Calculated properties

We ran PET-OMAD-S (machine-learned potential) on KAgC2N2 (R-3m) (-1% uniaxial strain along [1-100]) and found that its E_strained − E_unstrained is 0.092 meV/atom and its uniaxial stress σ (positive in tension) is -0.123 GPa. We ran r²SCAN on Mg2TiO4 (Imma, no. 74) (-1.6% biaxial strain in the (010) plane) and found that its E_strained − E_unstrained is 5.504 meV/atom and its direction-averaged in-plane stress σip (positive for tension) is -4.888 GPa. When TiBi2FeO6 (R-3) (+1.5% biaxial strain in the (0001) plane) is calculated with PET-OMat-S (machine-learned potential), the E_strained − E_unstrained is 4.247 meV/atom and the direction-averaged in-plane stress σip (positive for tension) is 3.408 GPa. When ordered MgGeP1.5As0.5 (Pm, no. 6) (-1% uniaxial strain along [001]) is calculated with HSE06, the E_strained − E_unstrained is 0.590 meV/atom and the uniaxial stress σ (positive in tension) is -0.788 GPa. When monoclinic In2Ge2O7 (-3.6% biaxial strain in the (100) plane, other dimensions held) is calculated with r²SCAN, the E_strained − E_unstrained is 36.48 meV/atom and the direction-averaged in-plane stress σip (positive for tension) is -12.69 GPa. When alpha-As (-1.2% biaxial strain in the (0001) plane) is calculated with PET-OMat-S+D3(BJ) (machine-learned potential), the E_strained − E_unstrained is 2.237 meV/atom and the direction-averaged in-plane stress σip (positive for tension) is -1.440 GPa. We ran PET-OMat-S (machine-learned potential) on rock-salt SnTe (Fm-3m, no. 225) (+1.5% uniaxial strain along [111], other dimensions held) and found that its E_strained − E_unstrained is 1.219 meV/atom and its uniaxial stress σ (positive in tension) is 0.777 GPa. When TiCo7 (Fm-3m, no. 225) (-2.25% biaxial strain in the (001) plane, other dimensions held) is calculated with SevenNet-0 (machine-learned potential), the E_strained − E_unstrained is 13.24 meV/atom and the direction-averaged in-plane stress σip (positive for tension) is -8.813 GPa. When Pd7Cd (Fm-3m, no. 225) (+1.2% biaxial strain in the (110) plane) is calculated with GFN1-xTB (tight binding), the E_strained − E_unstrained is 1.664 meV/atom and the direction-averaged in-plane stress σip (positive for tension) is 1.466 GPa. When Nb4ZnC2As (P-6m2, no. 187) (+0.75% biaxial strain in the (0001) plane) is calculated with MACE-MPA-0 (machine-learned potential), the E_strained − E_unstrained is 1.255 meV/atom and the direction-averaged in-plane stress σip (positive for tension) is 1.801 GPa. We ran SevenNet-l3i5 (machine-learned potential) on tetragonal rutile VO2 (+2.4% uniaxial strain along [110], other dimensions held) and found that its E_strained − E_unstrained is 8.060 meV/atom and its uniaxial stress σ (positive in tension) is 10.03 GPa. When VSCl (C2/m, no. 12) (-2.4% uniaxial strain along [010], other dimensions held) is calculated with r2SCAN+D3(BJ), the E_strained − E_unstrained is 6.178 meV/atom and the uniaxial stress σ (positive in tension) is -4.060 GPa. When rhombohedral BiFeO3 (R3c) (-1% biaxial strain in the (11-20) plane) is calculated with SevenNet-l3i5 (machine-learned potential), the E_strained − E_unstrained is 1.202 meV/atom and the direction-averaged in-plane stress σip (positive for tension) is -1.490 GPa. We ran r²SCAN on MgAg2SnSe4 (I-42m, no. 121) (-0.75% biaxial strain in the (110) plane) and found that its E_strained − E_unstrained is 0.728 meV/atom and its direction-averaged in-plane stress σip (positive for tension) is -0.550 GPa. When HgIn4As4Se (R3m, no. 160) (+2.25% shear strain between [0001] and [1-100]) is calculated with vdW-DF2, the E_strained − E_unstrained is 0.775 meV/atom and the τ_shear is 0.338 GPa. We ran PET-MAD-S 1.6 (machine-learned potential) on Mg5ZnSe3Te3 (P3m1, no. 156) (+1.5% biaxial strain in the (11-20) plane) and found that its E_strained − E_unstrained is 2.784 meV/atom and its direction-averaged in-plane stress σip (positive for tension) is 1.039 GPa.